DFT results

A neutral lanthanum self-interstitial (La_i) in Ag3La4Pd (space group Pmm2, orthorhombic) (32 atoms per supercell) was studied in HSE12, where its mean density of states in a window of roughly ±0.4 eV centred on EF equals 0.690 states/eV per atom.
The neutral indium vacancy (V_In) in CuInSn2 (space group P4/mmm, tetragonal) (32 atoms per supercell) was studied in hybrid DFT (HSE06), where its mean density of states in a window of roughly ±0.4 eV centred on EF equals 0.339 states/eV per atom.
Within hybrid DFT (HSE06), neutral antisite scandium on the magnesium sublattice (Sc_Mg) in MgNi4Sc (space group F-43m, cubic) (24 atoms per supercell) is found to have a mean density of states in a window of roughly ±0.4 eV centred on EF of 0.470 states/eV per atom.
Within DFT (LDA), L12 NbRu3 (space group Pm-3m) is found to have a mean density of states in a window of roughly ±0.4 eV centred on EF of 1.064 states/eV per atom.
Within DFT (r2SCAN), PdPtZr6 (space group Pm-3, cubic) is found to have a mean density of states in a window of roughly ±0.4 eV centred on EF of 1.058 states/eV per atom.
The neutral tin vacancy (V_Sn) (site 1 of 3) in InPd3Sn4Sr2 (space group P-4m2, tetragonal) (30 atoms per supercell) was studied in DFT-PBEsol, where its mean density of states in a window of roughly ±0.4 eV centred on EF equals 0.478 states/eV per atom.
Fe substituting for Ni in V2NiSi2 (space group C2/m) (1 in 6) was studied in HISS (remark: doubtful: the cell isn't fully relaxed), where its mean density of states in a window of roughly ±0.4 eV centred on EF equals 0.340 states/eV per atom.
Within HISS, the neutral strontium vacancy (V_Sr) in Mg6Sr2Zn3 (space group P31m, trigonal) (33 atoms per supercell) is found to have a mean density of states in a window of roughly ±0.4 eV centred on EF of 0.510 states/eV per atom.
Within hybrid DFT (HSE06), Li2PdSb (space group F-43m, cubic) is found to have a mean density of states in a window of roughly ±0.4 eV centred on EF of 0.266 states/eV per atom.
Within hybrid DFT (HSE06), ZrTiV2Mo4N8 (space group C2/m) is found to have a mean density of states in a window of roughly ±0.4 eV centred on EF of 0.330 states/eV per atom and an enthalpy of mixing ΔH_mix from the P2/m end members ZrVMo2N4 and TiVMo2N4 of 7.127 meV atom⁻¹.
Within TM, a substitutional antimony atom (Sb_Ag) in hcp Ag (with 3.12% antimony) is found to have a mean density of states in a window of roughly ±0.4 eV centred on EF of 0.289 states/eV per atom.
Within SCAN+rVV10, As2CeLi3 (space group P-3m1, trigonal) is found to have a mean density of states in a window of roughly ±0.4 eV centred on EF of 0.291 states/eV per atom, a spin polarisation in the vicinity of the Fermi level of 89.52 % and a largest single-site spin moment (m_max) of 0.957 Bohr magnetons.
Neutral antisite yttrium on the zinc sublattice (Y_Zn) in Ga2Y3Zn (space group P-3m1, trigonal) (36 atoms per supercell) was studied in DFT (r2SCAN), where its mean density of states in a window of roughly ±0.4 eV centred on EF equals 0.658 states/eV per atom.
Within r2SCAN+D3(BJ), a neutral Al vacancy (next to 4 Al, 4 Ta and 4 Ti) in Ti2TaAl3 (space group Cmmm) (36-atom cell) is found to have a mean density of states in a window of roughly ±0.4 eV centred on EF of 0.652 states/eV per atom.
Neutral hydrogen in an interstitial position (H_i) in Ni3RuV4Zr4 (space group Amm2, orthorhombic) (36 atoms per supercell) was studied in hybrid DFT (HSE06), where its mean density of states in a window of roughly ±0.4 eV centred on EF equals 0.739 states/eV per atom.
Within DFT-PBEsol, a neutral Sr vacancy (site 1 of 2) in Sr3HfV2O9 (space group P-3m1) (30-atom cell) is found to have a mean density of states in a window of roughly ±0.4 eV centred on EF of 0.239 states/eV per atom, a spin polarisation in the vicinity of the Fermi level of 32.52 %, a net magnetic moment of the simulation cell (spin only) of 1.623 Bohr magnetons and a largest single-site spin moment (m_max) of 0.393 Bohr magnetons.